Relaxed structures from a DFT study of the reaction H2O → OH* + H* (dissociative adsorption) on bare Re(0001)

They can include metastable forms and reference structures, such as a clean host or a free molecule. Learned potentials proposed many of the starting structures, and made any amorphous part.

A slab (H2ORe64), relaxed in r2SCAN+rVV10 with the first 32 atoms held:
67
Lattice="11.006 0 0 -5.503 9.5315 0 0 0 22.5" pbc="T T F"
Re 0 1.589 6
Re 2.752 1.589 6
Re 5.503 1.589 6
Re 8.255 1.589 6
Re -1.376 3.971 6
Re 1.376 3.971 6
Re 4.127 3.971 6
Re 6.879 3.971 6
Re -2.752 6.354 6
Re 0 6.354 6
Re 2.752 6.354 6
Re 5.503 6.354 6
Re -4.127 8.737 6
Re -1.376 8.737 6
Re 1.376 8.737 6
Re 4.127 8.737 6
Re 1.376 0.794 8.226
Re 4.127 0.794 8.226
Re 6.879 0.794 8.226
Re 9.63 0.794 8.226
Re 0 3.177 8.226
Re 2.752 3.177 8.226
Re 5.503 3.177 8.226
Re 8.255 3.177 8.226
Re -1.376 5.56 8.226
Re 1.376 5.56 8.226
Re 4.127 5.56 8.226
Re 6.879 5.56 8.226
Re -2.752 7.943 8.226
Re 0 7.943 8.226
Re 2.752 7.943 8.226
Re 5.503 7.943 8.226
Re -0.002 1.588 10.515
Re 2.76 1.583 10.526
Re 5.494 1.582 10.528
Re 8.256 1.587 10.516
Re -1.376 3.97 10.52
Re 1.374 3.973 10.515
Re 4.126 3.973 10.518
Re 6.88 3.973 10.515
Re -2.753 6.353 10.515
Re 0.002 6.351 10.514
Re 2.751 6.354 10.523
Re 5.503 6.353 10.522
Re -4.13 8.735 10.516
Re -1.376 8.747 10.527
Re 1.378 8.736 10.518
Re 4.127 8.737 10.522
Re 1.363 0.796 12.597
Re 6.893 0.797 12.602
Re 9.629 0.793 12.615
Re 0 3.178 12.611
Re 2.745 3.189 12.602
Re 5.514 3.188 12.6
Re 8.253 3.175 12.612
Re -1.374 5.558 12.609
Re 1.376 5.559 12.616
Re 4.127 5.558 12.615
Re 6.878 5.558 12.614
Re -2.754 7.928 12.597
Re 0.008 7.927 12.598
Re 2.75 7.942 12.614
Re 5.503 7.942 12.611
Re 4.126 0.794 12.672
O 4.115 0.788 14.995
H 4.877 0.247 15.25
H 4.338 1.696 15.25

A slab (H2ORe64), relaxed in r2SCAN+rVV10 with the first 32 atoms held:
67
Lattice="11.006 0 0 -5.503 9.5315 0 0 0 22.5" pbc="T T F"
Re 0 1.589 6
Re 2.752 1.589 6
Re 5.503 1.589 6
Re 8.254 1.589 6
Re -1.376 3.971 6
Re 1.376 3.971 6
Re 4.127 3.971 6
Re 6.879 3.971 6
Re -2.752 6.354 6
Re 0 6.354 6
Re 2.752 6.354 6
Re 5.503 6.354 6
Re -4.127 8.737 6
Re -1.376 8.737 6
Re 1.376 8.737 6
Re 4.127 8.737 6
Re 1.376 0.794 8.226
Re 4.127 0.794 8.226
Re 6.879 0.794 8.226
Re 9.63 0.794 8.226
Re 0 3.177 8.226
Re 2.752 3.177 8.226
Re 5.503 3.177 8.226
Re 8.254 3.177 8.226
Re -1.376 5.56 8.226
Re 1.376 5.56 8.226
Re 4.127 5.56 8.226
Re 6.879 5.56 8.226
Re -2.752 7.943 8.226
Re 0 7.943 8.226
Re 2.752 7.943 8.226
Re 5.503 7.943 8.226
Re 0.009 1.584 10.527
Re 2.742 1.584 10.526
Re 5.506 1.588 10.514
Re 8.253 1.588 10.514
Re -1.375 3.972 10.515
Re 1.376 3.974 10.516
Re 4.127 3.973 10.516
Re 6.879 3.971 10.519
Re -2.75 6.353 10.514
Re 0 6.354 10.52
Re 2.751 6.354 10.522
Re 5.502 6.353 10.514
Re -4.128 8.749 10.527
Re -1.374 8.737 10.516
Re 1.376 8.738 10.521
Re 4.125 8.737 10.517
Re 4.143 0.794 12.598
Re 6.879 0.793 12.615
Re 9.615 0.794 12.6
Re -0.009 3.186 12.599
Re 2.762 3.186 12.6
Re 5.505 3.176 12.61
Re 8.254 3.176 12.61
Re -1.376 5.562 12.612
Re 1.376 5.56 12.611
Re 4.128 5.561 12.614
Re 6.879 5.562 12.61
Re -2.747 7.929 12.599
Re 0 7.943 12.612
Re 2.753 7.944 12.613
Re 5.499 7.928 12.6
Re 1.376 0.795 12.672
O 1.377 0.814 14.993
H 0.616 0.275 15.252
H 2.161 0.309 15.252

A slab (H2ORe64), relaxed in r2SCAN+rVV10 with the first 32 atoms held:
67
Lattice="11.006 0 0 -5.503 9.5315 0 0 0 22.5" pbc="T T F"
Re 0 1.589 6
Re 2.752 1.589 6
Re 5.503 1.589 6
Re 8.255 1.589 6
Re -1.376 3.971 6
Re 1.376 3.971 6
Re 4.127 3.971 6
Re 6.879 3.971 6
Re -2.752 6.354 6
Re 0 6.354 6
Re 2.752 6.354 6
Re 5.503 6.354 6
Re -4.127 8.737 6
Re -1.376 8.737 6
Re 1.376 8.737 6
Re 4.127 8.737 6
Re 1.376 0.794 8.226
Re 4.127 0.794 8.226
Re 6.879 0.794 8.226
Re 9.63 0.794 8.226
Re 0 3.177 8.226
Re 2.752 3.177 8.226
Re 5.503 3.177 8.226
Re 8.255 3.177 8.226
Re -1.376 5.56 8.226
Re 1.376 5.56 8.226
Re 4.127 5.56 8.226
Re 6.879 5.56 8.226
Re -2.752 7.943 8.226
Re 0 7.943 8.226
Re 2.752 7.943 8.226
Re 5.503 7.943 8.226
Re -0.001 1.588 10.516
Re 8.252 1.592 10.517
Re -1.374 3.971 10.523
Re 1.378 3.973 10.525
Re 4.125 3.971 10.523
Re 6.877 3.968 10.521
Re -2.749 6.356 10.516
Re -0.001 6.354 10.521
Re 2.75 6.355 10.515
Re 5.504 6.359 10.512
Re -4.134 8.737 10.515
Re -1.37 8.74 10.523
Re 1.374 8.736 10.517
Re 4.128 8.735 10.514
Re 2.756 1.589 10.552
Re 5.504 1.587 10.573
Re 1.344 0.774 12.615
Re 6.944 0.761 12.644
Re 9.626 0.797 12.595
Re -0.006 3.167 12.621
Re 2.719 3.233 12.629
Re 8.288 3.196 12.607
Re -1.387 5.57 12.62
Re 1.389 5.566 12.615
Re 4.132 5.558 12.594
Re 6.874 5.558 12.599
Re -2.75 7.944 12.604
Re 0 7.905 12.603
Re 2.749 7.95 12.604
Re 5.504 7.943 12.613
Re 4.101 0.735 12.674
Re 5.509 3.254 12.66
H 2.714 1.596 13.695
O 5.544 1.594 14.033
H 5.56 1.582 14.996

A slab (H2ORe64), relaxed in r2SCAN+rVV10 with the first 32 atoms held:
67
Lattice="11.006 0 0 -5.503 9.5315 0 0 0 22.5" pbc="T T F"
Re 0 1.589 6
Re 2.752 1.589 6
Re 5.503 1.589 6
Re 8.255 1.589 6
Re -1.376 3.971 6
Re 1.376 3.971 6
Re 4.127 3.971 6
Re 6.879 3.971 6
Re -2.752 6.354 6
Re 0 6.354 6
Re 2.752 6.354 6
Re 5.503 6.354 6
Re -4.127 8.737 6
Re -1.376 8.737 6
Re 1.376 8.737 6
Re 4.127 8.737 6
Re 1.376 0.794 8.226
Re 4.127 0.794 8.226
Re 6.879 0.794 8.226
Re 9.63 0.794 8.226
Re 0 3.177 8.226
Re 2.752 3.177 8.226
Re 5.503 3.177 8.226
Re 8.255 3.177 8.226
Re -1.376 5.56 8.226
Re 1.376 5.56 8.226
Re 4.127 5.56 8.226
Re 6.879 5.56 8.226
Re -2.752 7.943 8.226
Re 0 7.943 8.226
Re 2.752 7.943 8.226
Re 5.503 7.943 8.226
Re -0.002 1.592 10.508
Re 2.753 1.586 10.54
Re 8.253 1.59 10.521
Re -1.376 3.971 10.521
Re 1.377 3.973 10.521
Re 4.125 3.969 10.519
Re 6.879 3.969 10.521
Re -2.75 6.351 10.509
Re 0.002 6.354 10.521
Re 2.749 6.353 10.515
Re 5.501 6.359 10.511
Re -4.128 8.737 10.539
Re -1.377 8.739 10.54
Re 1.373 8.737 10.519
Re 4.13 8.733 10.511
Re 5.507 1.591 10.562
Re 1.361 0.806 12.632
Re 9.629 0.791 12.594
Re 0.003 3.159 12.615
Re 2.72 3.203 12.604
Re 8.289 3.197 12.607
Re -1.39 5.571 12.615
Re 1.387 5.567 12.618
Re 4.133 5.555 12.596
Re 6.876 5.561 12.594
Re -2.749 7.924 12.632
Re 0.007 7.903 12.604
Re 5.492 7.936 12.612
Re 2.75 7.95 12.596
Re 4.09 0.773 12.666
Re 6.936 0.758 12.656
Re 5.5 3.245 12.657
H -2.789 9.51 13.733
O 5.533 1.606 14.047
H 5.541 1.61 15.009

A slab (H2ORe64), relaxed in r2SCAN+rVV10 with the first 32 atoms held:
67
Lattice="11.006 0 0 -5.503 9.5315 0 0 0 22.5" pbc="T T F"
Re 0 1.589 6
Re 2.752 1.589 6
Re 5.503 1.589 6
Re 8.254 1.589 6
Re -1.376 3.971 6
Re 1.376 3.971 6
Re 4.127 3.971 6
Re 6.879 3.971 6
Re -2.752 6.354 6
Re 0 6.354 6
Re 2.752 6.354 6
Re 5.503 6.354 6
Re -4.127 8.737 6
Re -1.376 8.737 6
Re 1.376 8.737 6
Re 4.127 8.737 6
Re 1.376 0.794 8.226
Re 4.127 0.794 8.226
Re 6.879 0.794 8.226
Re 9.63 0.794 8.226
Re 0 3.177 8.226
Re 2.752 3.177 8.226
Re 5.503 3.177 8.226
Re 8.254 3.177 8.226
Re -1.376 5.56 8.226
Re 1.376 5.56 8.226
Re 4.127 5.56 8.226
Re 6.879 5.56 8.226
Re -2.752 7.943 8.226
Re 0 7.943 8.226
Re 2.752 7.943 8.226
Re 5.503 7.943 8.226
Re 0 1.582 10.523
Re 5.504 1.585 10.524
Re 8.255 1.59 10.521
Re -1.375 3.967 10.516
Re 1.379 3.978 10.515
Re 4.127 3.972 10.517
Re 6.878 3.97 10.523
Re -2.754 6.358 10.521
Re 0.003 6.351 10.511
Re 2.748 6.354 10.514
Re 5.508 6.355 10.517
Re -1.375 8.739 10.523
Re 1.378 8.74 10.515
Re 4.128 8.739 10.517
Re 2.75 1.585 10.552
Re -4.13 8.737 10.572
Re 4.193 0.796 12.627
Re 6.877 0.78 12.617
Re 9.597 0.814 12.602
Re 0.001 3.175 12.604
Re 2.751 3.214 12.616
Re 5.497 3.187 12.621
Re 8.27 3.181 12.621
Re 6.877 5.521 12.608
Re -1.375 5.565 12.598
Re 1.376 5.558 12.613
Re 4.132 5.562 12.594
Re -0.004 7.938 12.592
Re 2.759 7.942 12.604
Re 5.442 7.903 12.644
Re 1.338 0.846 12.674
Re -2.686 7.898 12.661
H 2.777 1.616 13.695
O -4.142 8.699 14.033
H -4.162 8.691 14.995
